Computed values

| Formula | System | Theory | Remark | Result |
|---|---|---|---|---|
| clean (-111) face of HfO2 in the monoclinic phase | C atom (bonded to H, 2 C and Pt; one of 4 alike) of intact adsorbed Pt(MeCp)Me3, surface coverage 0.76 nm⁻² | PBEsol ΔSCF on r²SCAN+rVV10 geometries | not checked against measurements | core-level C 1s binding-energy shift (relative to C bonded to H, 2 C and Pt in gaseous Pt(MeCp)Me3, a mean over 4 such atoms) -0.07 eV |
| α-cristobalite SiO2(101) with 4.9 Q³ silanols/nm² | C atom (in a molecule with no bond to the surface; bonded to O and 3 C) of intact adsorbed tBuOH, surface coverage 0.61 nm⁻² | r²SCAN ΔSCF on r²SCAN+rVV10 geometries | not checked against measurements | core-level C 1s binding-energy shift (relative to C bonded to O and 3 C in gaseous tBuOH) 0.27 eV; initial-state part of the C 1s shift (relative to C bonded to O and 3 C in gaseous tBuOH) 0.94 eV; final-state (screening) part of the C 1s shift (relative to C bonded to O and 3 C in gaseous tBuOH) -0.67 eV |
| bare (0001) surface of α-Al2O3 | C atom (in C11H10Co2O5; bonded to 3 H and C; one of 3 alike) of the adsorbed product of the step CCTBA → CO* + C11H10Co2O5* (CCTBA dissociates at its Co-C bond), surface coverage 0.73 nm⁻² | r²SCAN ΔSCF on r²SCAN+rVV10 geometries | not checked against measurements; the product may have lower forms | core-level C 1s binding-energy shift (relative to C bonded to 3 H and C in gaseous CCTBA) -0.71 eV; initial-state part of the C 1s shift (relative to C bonded to 3 H and C in gaseous CCTBA) -0.07 eV; final-state (screening) part of the C 1s shift (relative to C bonded to 3 H and C in gaseous CCTBA) -0.64 eV |
| β-Si3N4 (10-10) facet functionalized with NH2 at 4.5/nm² and NH at 4.5/nm² | C atom (bonded to 3 H and Al; C-Al 2.01 Å; one of 2 alike) of intact adsorbed AlMe3, surface coverage 0.76 nm⁻² | r²SCAN ΔSCF on r²SCAN+rVV10 geometries | not checked against measurements | ΔEB(C 1s) relative to gaseous Me3Al (reference C bound to 3 H and Al) -2.02 eV; initial-state shift ΔE_init(C 1s) relative to C bonded to 3 H and Al in a free AlMe3 molecule -0.86 eV; ΔEFS for C 1s relative to C bonded to 3 H and Al in gaseous AlMe3 -1.16 eV |